Computed values

Hg2SeTe3Zn2 [Pm] | PBEsol | density: 6.932 g/cm3 | average distance from each atom to its closest neighbor: 2.594 Å | lattice parameter a: 7.587 Å | b-axis lattice constant: 4.385 Å | unit-cell parameter c: 7.588 Å | β angle of the conventional unit cell: 109.4 deg
aluminium arsenide [Pa-3] | PBEsol | density: 4.039 g/cm3 | average distance from each atom to its closest neighbor: 2.428 Å | lattice parameter a: 6.946 Å | average distance from the Al site to its 4 nearest neighbors: 2.485 Å; vs lab value: AlAs (F-43m): density = 3.79 g/cm³ (298 K)
tungsten(IV) sulfide [P6_3/mmc], at 3 gigapascals | rev-vdW-DF2 | density: 8.036 g/cm3 | average distance from each atom to its closest neighbor: 2.407 Å | smallest separation between any tungsten atom and another atom: 2.407 Å; vs lab value: WS2 (molybdenite, P63/mmc) at ambient pressure: density = 7.7325 g/cm³ (299 K, X-ray diffraction)
Cd2PbS3 [Cmmm] | PBEsol | density: 5.997 g/cm3 | average distance from each atom to its closest neighbor: 2.617 Å | lattice parameter a: 5.152 Å | b-axis lattice constant: 14.92 Å | unit-cell parameter c: 3.805 Å | average distance from the Pb site to its 8 nearest neighbors: 3.134 Å
GeNiPt6 [P4/mmm] | PBEsol | density: 18.68 g/cm3 | average distance from each atom to its closest neighbor: 2.716 Å | lattice parameter a: 3.863 Å | unit-cell parameter c: 7.755 Å | average distance from the Ge site to its 12 nearest neighbors: 2.752 Å
Ga5InN6 [R3] | PBEsol | density: 6.317 g/cm3 | average distance from each atom to its closest neighbor: 1.961 Å | lattice parameter a: 5.616 Å | unit-cell parameter c: 15.81 Å | average distance from the In site to its 4 nearest neighbors: 2.121 Å
SiSn [Fm-3m] | PBE | density: 5.388 g/cm3 | average distance from each atom to its closest neighbor: 2.828 Å | lattice parameter a: 5.656 Å | smallest separation between any tin atom and another atom: 2.828 Å
antimony(III) bromide [P6_3] | PBEsol | density: 4.413 g/cm3 | average distance from each atom to its closest neighbor: 2.591 Å | lattice parameter a: 7.020 Å | unit-cell parameter c: 6.373 Å | average distance from the Br site to its 2 nearest neighbors: 2.895 Å; vs lab value: SbBr3 (phase not stated): density = 4.35 g/cm³ (298 K)
IrNiRuSi6 [P3m1] | PBE | density: 6.498 g/cm3 | average distance from each atom to its closest neighbor: 2.408 Å | lattice parameter a: 3.948 Å | unit-cell parameter c: 9.851 Å | average distance from the Ir site to its 8 nearest neighbors: 2.465 Å
Bi2Cu4LiP [P4/mmm] | PBEsol | density: 7.214 g/cm3 | average distance from each atom to its closest neighbor: 2.465 Å | lattice parameter a: 3.610 Å | unit-cell parameter c: 12.54 Å | average distance from the Bi site to its 5 nearest neighbors: 2.764 Å
LaNaO6Sn2 [P4/mmm], at 9 gigapascals | PBE | density: 6.405 g/cm3
AgW2O6 [Fm-3m] | PBEsol | density: 8.316 g/cm3 | average distance from each atom to its closest neighbor: 2.014 Å | lattice parameter a: 7.700 Å | average distance from the Ag site to its 12 nearest neighbors: 2.722 Å
NbPdGe [P4/nmm] | r²SCAN | density: 9.011 g/cm3 | average distance from each atom to its closest neighbor: 2.604 Å | lattice parameter a: 3.836 Å | unit-cell parameter c: 6.813 Å | average distance from the Nb site to its 12 nearest neighbors: 2.816 Å
YTe [F-43m] | PBE | density: 4.445 g/cm3 | average distance from each atom to its closest neighbor: 2.973 Å | lattice parameter a: 6.865 Å | smallest separation between any yttrium atom and another atom: 2.973 Å
vacancy-ordered double perovskite rubidium hexachlorostannate(IV) | PBE | density: 2.928 g/cm3 | average distance from each atom to its closest neighbor: 2.745 Å | lattice parameter a: 10.45 Å | average distance from the Rb site to its 12 nearest neighbors: 3.696 Å; vs lab value: a = 10.12 Å (K2PtCl6 type (J11))
spinel MgO4Rh2 [Fd-3m], [001] axis strained uniaxially by -3% | PBEsol | density: 6.349 g/cm3 | average distance from each atom to its closest neighbor: 2.012 Å | d_min(O–first shell): 2.002 Å | longest center-to-vertex distance in the O coordination polyhedron: 2.043 Å | average transverse strain: 1.208 %